First-principles data

formula  case  method  remark  core-level C 1s binding-energy shift (relative to C bonded to H and 2 C in gaseous benzotriazole, 1.38 and 1.41 Å from its heavy neighbours) [eV]
CH3-functionalized a-SiO2 with 4.1 Si-CH3 sites per nm²  C atom (in a molecule with no bond to the surface; bonded to H and 2 C; one of 4 alike) of intact adsorbed benzotriazole, coverage 0.69 per nm²  HSE06 ΔSCF on r2SCAN+rVV10 geometries  not checked against measurements; one small patch, and a learned potential made the glass  -1.33